First-principles data

Pca21 ZrO2(100) on Fm-3m MnS(100); r2SCAN+rVV10 with HSE06 band edges; valence offset (film less substrate) -2.80 eV; conduction offset (film less substrate) -0.122 eV
interface of In0.125Ga0.875Sb with AlAs0.3125Sb0.6875, coherently strained to (001)-oriented In0.8125Ga0.1875As; HSE06 + SOC; electron barrier from the first layer into the second 0.265 eV; hole barrier from the first layer into the second 0.723 eV; computed first layer's gap 0.508 eV; computed second layer's gap 1.50 eV
Ia-3 Mg3P2(110) on Fm-3m Li2Se(110); r2SCAN+rVV10 with HSE06 band edges; valence offset (film less substrate) 0.757 eV; conduction offset (film less substrate) -0.689 eV
CHA-type SiO2; DFT-r2SCAN; density 1.51 g/cm³; energy above competing phases 21 meV/atom; cohesive energy 6.45 eV/atom; vs experimental value: SiO2 (amorphous, fused quartz glass): density = 2.2 g/cm³ (293 K); SiO2 (α-quartz, P3221): cohesive energy = 1859 kJ/mol (298 K, enthalpy of atomisation from thermochemical data)
face-centered cubic Al(100) contact on cubic ZnGa2O4(100), fit 4; r2SCAN+rVV10 with HSE06 band edges (remark: this method failed a lab check: a barrier's change between two metals on one substrate); electron barrier 0.179 eV; hole barrier 4.24 eV
hexagonal SrCuAs(10-12) covered by orthorhombic LaInO3(100); r2SCAN+rVV10; work of separation 1.40 J/m²; shortest distance across 2.12 Å; interface dipole -0.211 eV
Cr(110)/rutile-type TiO2(101) interface; r2SCAN+rVV10; spacing 1.34 Å
tetragonal NbPd3(001) covered by cubic TiN(100); r2SCAN+rVV10; work of separation 2.69 J/m²; shortest distance across 2.08 Å; contact potential -1.92 eV
orthorhombic Tl2BeF4(011)/tetragonal BaTiO3(100) heterojunction; r2SCAN+rVV10 with HSE06 band edges; valence offset (film less substrate) -0.439 eV; conduction offset (film less substrate) 1.34 eV
MgPd (P4/mmm); DFT-r2SCAN; net magnetic moment 0.00 μB/atom
cubic Ar(110)/cubic ZnS(110) heterojunction; r2SCAN+rVV10 with HSE06 band edges; valence offset (film less substrate) -4.53 eV; conduction offset (film less substrate) 2.48 eV
B3 AlSb(110) covered by delafossite PtCoO2(01-12); r2SCAN+rVV10; shortest distance across 1.83 Å; interface dipole 0.707 eV
LuB3 (Pmma), partner: Mg(0001); DFT-r2SCAN; work of adhesion to Mg(0001) by r2SCAN 1.54 J/m²; wetting ratio with Mg(0001) by r2SCAN 1.26
tetragonal TaAs(101) contact on β-Li3Sb(110), fit 3; r2SCAN+rVV10 with HSE06 band edges (remark: this method failed a lab check: a barrier's change between two metals on one substrate); electron barrier 0.254 eV; hole barrier 0.775 eV
ZrWSi (Pnma); DFT-r2SCAN; formation energy -0.68 eV/atom
P63/mmc Mg(0001) on P-3m1 MgO2H2(0001); r2SCAN+rVV10; shortest distance across 3.13 Å; interface dipole 0.575 eV
In0.125Ga0.875As0.1875Sb0.8125/In0.25Al0.1875Ga0.5625As0.125Sb0.875 on GaSb(001); HSE06 + SOC; electron barrier from the first layer into the second 0.266 eV; hole barrier from the first layer into the second 0.0277 eV; computed first layer's gap 0.355 eV; computed second layer's gap 0.649 eV
beta-MoB (Cmcm); DFT-r2SCAN; formation energy -0.52 eV/atom; vs experimental value: MoB (phase not stated): formation enthalpy = -0.455 eV/atom (298 K)
interface of Zn0.4375Cd0.5625Se with CdS0.625Te0.375, coherently strained to (001)-oriented Zn0.4375Cd0.5625Se; HSE06 + SOC; electron barrier from the first layer into the second -0.0626 eV; hole barrier from the first layer into the second -0.582 eV; computed first layer's gap 1.69 eV; computed second layer's gap 1.04 eV
cubic SrF2(110)/orthorhombic perovskite BaTiO3(010) heterojunction; r2SCAN+rVV10 with HSE06 band edges; valence offset (film less substrate) -3.06 eV; conduction offset (film less substrate) 2.49 eV
WO3 (Pnma); DFT-r2SCAN; shear modulus 46 GPa; Young's modulus 109 GPa
orthorhombic RuSb2(010)/hexagonal CaTa4O11(10-12) heterojunction; r2SCAN+rVV10 with HSE06 band edges; valence offset (film less substrate) 3.44 eV; conduction offset (film less substrate) -0.987 eV
hexagonal CdS(10-10) covered by hexagonal PbI2(0001) [4H polytype]; r2SCAN+rVV10; work of separation 0.226 J/m²; shortest distance across 3.73 Å; interface dipole -0.168 eV
hexagonal GaN(11-20) covered by rhombohedral Sb(0001); r2SCAN+rVV10; shortest distance across 2.16 Å; interface dipole -0.561 eV
CoNi (Pmma); DFT-PBEsol; bulk modulus 238 GPa
cubic SrO(100) covered by hexagonal Nb2AlC(0001); r2SCAN+rVV10; shortest distance across 1.98 Å; interface dipole 3.50 eV
cubic AlP(110) covered by cubic TbHg(110); r2SCAN+rVV10 (remark: this method failed a lab check: work of separation); work of separation 2.01 J/m²
cubic YPt3(100) contact on NaCl-type LiI(100), fit 2; r2SCAN+rVV10 with HSE06 band edges (remark: this method failed a lab check: a barrier's change between two metals on one substrate); electron barrier 2.32 eV; hole barrier 2.64 eV
Hf2Te (C2/m); DFT-r2SCAN; net magnetic moment 0.00 μB/atom
cubic ZnSe(100) covered by cubic AgCl(100), fit 2; r2SCAN+rVV10; work of separation 0.897 J/m²; shortest distance across 2.51 Å; interface dipole -0.584 eV
YPaC3 (P4/nmm); DFT-r2SCAN; volume 15.2 Å³/atom
Fm-3m KCl(100) on P-3m1 CaCd2Sb2(10-11); r2SCAN+rVV10; work of separation 0.336 J/m²; shortest distance across 2.88 Å; interface dipole -1.44 eV